First-principles data

1. S_Ir in Ir(100) (site depth 3.8 Å): r²SCAN+rVV10 on rescaled rev-vdW-DF2 geometries (remark: the same calculation in rev-vdW-DF2 missed its lab check on pure metals; the real surface reconstructs, unlike this one) substitution energy (S taken from gaseous H2S minus H2, Ir returned to solid Ir) 2.76 eV
2. B-substituted PtSi(011) (Si-terminated, one Si → B, site depth 1.9 Å), axes b < a < c: rev-vdW-DF2 (remark: this method missed its lab check on pure metals) substitution energy (B taken from gaseous BH3 minus 3/2 H2, Si returned to solid Si) 0.31 eV, segregation energy (from the like site 5.1 Å deep, negative if this site is favored) -0.01 eV
3. Hf substituting for one Rh atom in the first layer of the Rh(110) surface: rev-vdW-DF2 (remark: this method missed its lab check on pure metals) substitution energy (Hf taken from solid Hf, Rh returned to solid Rh) -2.79 eV, segregation energy (from the like site 5.2 Å deep, negative if this site is favored) -0.29 eV
4. one zinc atom incorporated on the silicon sublattice in the outermost plane of the silicon-terminated (111) face of NiSi2: BEEF-vdW on rescaled rev-vdW-DF2 geometries (remark: the same calculation in rev-vdW-DF2 missed its lab check on pure metals) substitution energy (Zn taken from solid Zn, Si returned to solid Si) -0.11 eV, segregation energy (from the like site 4.6 Å deep, negative if this site is favored) 0.17 eV
5. As in place of one Ti atom 0.6 Å below the Si/Ti-terminated C54-TiSi2(131) surface, axes a < b < c, As relaxes off the site: BEEF-vdW on rescaled rev-vdW-DF2 geometries (remark: the same calculation in rev-vdW-DF2 missed its lab check on pure metals; metastable, as the impurity lies lower away from the site) substitution energy (As taken from gaseous AsH3 minus 3/2 H2, Ti returned to solid Ti) 1.42 eV, segregation energy (from the like site 4.6 Å deep, negative if this site is favored) -1.98 eV
6. Ta atom occupying an Ru site in amorphous Ru50Ta50, mean over sites: RPBE on r²SCAN geometries (remark: not checked against measurements; a learned potential made the glass; only 2 sites gave a value) substitution energy (against bulk Ta and bulk Ru) 0.43 eV
7. Cl-substituted Mo3Si(110) (Si-terminated, one Si → Cl, site depth 3.2 Å): rev-vdW-DF2 (remark: this method missed its lab check on pure metals) substitution energy (Cl taken from gaseous HCl minus ½ H2, Si returned to solid Si) 5.00 eV
8. single Pt-for-Rh substitution 0.8 Å deep in Si-terminated RhSi(011) (MnP prototype), axes b < a < c: r²SCAN+rVV10 on rescaled rev-vdW-DF2 geometries (remark: the same calculation in rev-vdW-DF2 missed its lab check on pure metals) substitution energy (Pt taken from solid Pt, Rh returned to solid Rh) -0.14 eV, segregation energy (from the like site 3.3 Å deep, negative if this site is favored) -0.25 eV
9. Ru incorporated at one Si lattice site in the surface plane of CoSi2(110) with mixed Co–Si termination: rev-vdW-DF2 (remark: this method missed its lab check on pure metals; metastable, as a structure with a displaced host atom lies lower) substitution energy (Ru taken from solid Ru, Si returned to solid Si) 1.34 eV, segregation energy (from the like site 3.8 Å deep, negative if this site is favored) 0.50 eV
10. S_Cu in Cu(110) (site depth 1.2 Å), S relaxes off the site: rev-vdW-DF2 (remark: this method missed its lab check on pure metals) substitution energy (S taken from gaseous H2S minus H2, Cu returned to solid Cu) -1.16 eV, segregation energy (from the like site 3.7 Å deep, negative if this site is favored) -1.73 eV
11. Si substituting for one Ru atom in the first layer of the Ru(10-10) surface: RPBE on rescaled rev-vdW-DF2 geometries (remark: the same calculation in rev-vdW-DF2 missed its lab check on pure metals) substitution energy (Si taken from solid Si, Ru returned to solid Ru) -1.88 eV, segregation energy (from the like site 4.6 Å deep, negative if this site is favored) -1.52 eV
12. C in place of one Ni atom 1.7 Å below the ferromagnetic Ni(100) surface, C relaxes off the site: rev-vdW-DF2 (remark: this method missed its lab check on pure metals) substitution energy (C taken from gaseous CH4 minus 2 H2, Ni returned to ferromagnetic solid Ni) 1.88 eV, segregation energy (from the like site 5.2 Å deep, negative if this site is favored) -1.15 eV
13. one gallium atom incorporated in delta-phase Ni2Si at the silicon lattice site 3.1 Å below the (100) surface terminated by nickel, axes b < a < c: RPBE on rescaled rev-vdW-DF2 geometries (remark: the same calculation in rev-vdW-DF2 missed its lab check on pure metals; the clean slab may be magnetic) substitution energy (Ga taken from gaseous GaH3 minus 3/2 H2, Si returned to solid Si) -0.49 eV
14. Ti substituting for one Al atom at a depth of 2.1 Å in Al/Ni-terminated NiAl(110): RPBE on rescaled rev-vdW-DF2 geometries (remark: the same calculation in rev-vdW-DF2 missed its lab check on pure metals) substitution energy (Ti taken from solid Ti, Al returned to solid Al) 0.21 eV, segregation energy (from the like site 4.2 Å deep, negative if this site is favored) -0.21 eV
15. Pt on Ti's site in amorphous Ti42C17N41, mean over sites: RPBE on r²SCAN geometries (remark: not checked against measurements; a learned potential made the glass) substitution energy (against bulk Pt and bulk Ti) 3.85 eV
16. Cu in place of one Mo atom in the top plane of the Mo(100) surface: r²SCAN+rVV10 on rescaled rev-vdW-DF2 geometries (remark: the same calculation in rev-vdW-DF2 missed its lab check on pure metals; run without spin, though it may be magnetic) substitution energy (Cu taken from solid Cu, Mo returned to solid Mo) -0.47 eV, segregation energy (from the like site 4.6 Å deep, negative if this site is favored) -1.87 eV
17. substitutional Ga at a top-layer Al site of the Al/Sc-terminated Al3Sc(111) surface: rev-vdW-DF2 (remark: this method missed its lab check on pure metals) substitution energy (Ga taken from gaseous GaH3 minus 3/2 H2, Al returned to solid Al) -1.73 eV, segregation energy (from the like site 4.9 Å deep, negative if this site is favored) -0.14 eV
18. Cu incorporated at one Si lattice site lying 2.1 Å under the mixed Ru/Si termination of CsCl-type RuSi(110): r²SCAN+rVV10 on rescaled rev-vdW-DF2 geometries (remark: the same calculation in rev-vdW-DF2 missed its lab check on pure metals) substitution energy (Cu taken from solid Cu, Si returned to solid Si) 1.65 eV, segregation energy (from the like site 4.2 Å deep, negative if this site is favored) 0.22 eV
19. Ru in place of one Ir atom 0.6 Å below the Si-terminated IrSi(011) surface, axes b < a < c: RPBE on rescaled rev-vdW-DF2 geometries (remark: the same calculation in rev-vdW-DF2 missed its lab check on pure metals) substitution energy (Ru taken from solid Ru, Ir returned to solid Ir) 0.57 eV, segregation energy (from the like site 3.5 Å deep, negative if this site is favored) 0.20 eV
20. O substituted for one Mo atom 2.3 Å beneath the Mo/Si-terminated tetragonal MoSi2(110) surface, O relaxes off the site: r²SCAN+rVV10 on rescaled rev-vdW-DF2 geometries (remark: the same calculation in rev-vdW-DF2 missed its lab check on pure metals) substitution energy (O taken from gaseous H2O minus H2, Mo returned to solid Mo) 3.81 eV, segregation energy (from the like site 4.6 Å deep, negative if this site is favored) -0.32 eV
21. Mg in place of one Si atom 1.9 Å below the Si-terminated NbSi2(10-12) surface: rev-vdW-DF2 (remark: this method missed its lab check on pure metals) substitution energy (Mg taken from solid Mg, Si returned to solid Si) 1.95 eV, segregation energy (from the like site 4.1 Å deep, negative if this site is favored) 0.38 eV
22. Hf substituting for one Co atom at a depth of 0.9 Å in Co/Si-terminated CoSi(100): rev-vdW-DF2 (remark: this method missed its lab check on pure metals; the clean slab may be magnetic) substitution energy (Hf taken from solid Hf, Co returned to ferromagnetic solid Co) -0.03 eV
23. N in place of one Si atom 0.4 Å below the Si-terminated ZrSi2(021) surface, axes c < a < b, N relaxes off the site: RPBE on rescaled rev-vdW-DF2 geometries (remark: the same calculation in rev-vdW-DF2 missed its lab check on pure metals) substitution energy (N taken from gaseous NH3 minus 3/2 H2, Si returned to solid Si) 0.75 eV, segregation energy (from the like site 5.3 Å deep, negative if this site is favored) -2.54 eV
24. Cu in place of one Pd atom 1.9 Å below the Pd(100) surface: r²SCAN+rVV10 on rescaled rev-vdW-DF2 geometries (remark: the same calculation in rev-vdW-DF2 missed its lab check on pure metals) substitution energy (Cu taken from solid Cu, Pd returned to solid Pd) -0.30 eV, segregation energy (from the like site 3.9 Å deep, negative if this site is favored) -0.03 eV
25. one sulfur atom incorporated on the silicon sublattice of NiSi at 2.5 Å below the Ni/Si-terminated (111) face, axes b < a < c: BEEF-vdW on rescaled rev-vdW-DF2 geometries (remark: the same calculation in rev-vdW-DF2 missed its lab check on pure metals) substitution energy (S taken from gaseous H2S minus H2, Si returned to solid Si) 1.08 eV, segregation energy (from the like site 4.9 Å deep, negative if this site is favored) 0.01 eV
26. Zn-substituted θ-CuAl2(001) (Al-terminated, one Al → Zn, site depth 4.7 Å): rev-vdW-DF2 (remark: this method missed its lab check on pure metals) substitution energy (Zn taken from solid Zn, Al returned to solid Al) 0.25 eV
27. W substituting for one Al atom at a depth of 2.2 Å in Al/Ir-terminated IrAl(110): r²SCAN+rVV10 on rescaled rev-vdW-DF2 geometries (remark: the same calculation in rev-vdW-DF2 missed its lab check on pure metals) substitution energy (W taken from solid W, Al returned to solid Al) 2.53 eV, segregation energy (from the like site 4.4 Å deep, negative if this site is favored) -1.08 eV
28. F incorporated at one Ru lattice site in the surface plane of RuAl(110) with mixed Al–Ru termination, F relaxes off the site: r²SCAN+rVV10 on rescaled rev-vdW-DF2 geometries (remark: the same calculation in rev-vdW-DF2 missed its lab check on pure metals; the slab may have a lower magnetic state) substitution energy (F taken from gaseous HF minus ½ H2, Ru returned to solid Ru) -0.89 eV, segregation energy (from the like site 4.2 Å deep, negative if this site is favored) -3.46 eV
29. Mg on Ti's site in amorphous Ti42C17N41, mean over sites: PBEsol on r²SCAN geometries (remark: not checked against measurements; a learned potential made the glass) substitution energy (against bulk Mg and bulk Ti) 2.32 eV
30. Mo in place of one Ti atom 2.2 Å below the TiN(100) surface: rev-vdW-DF2 (remark: this method missed its lab check on pure metals) substitution energy (Mo taken from solid Mo, Ti returned to solid Ti) 2.89 eV, segregation energy (from the like site 4.2 Å deep, negative if this site is favored) -0.26 eV
31. Rh atom occupying an W site in amorphous W39Si23N38, mean over sites: PBEsol on r²SCAN geometries (remark: not checked against measurements; a learned potential made the glass) substitution energy (against bulk Rh and bulk W) -0.40 eV
32. Ta substituting for one Ti atom in the first layer of the Ti(0001) surface: r²SCAN+rVV10 on rescaled rev-vdW-DF2 geometries (remark: the same calculation in rev-vdW-DF2 missed its lab check on pure metals; magnetic, but relaxed without spin) substitution energy (Ta taken from solid Ta, Ti returned to solid Ti) 0.41 eV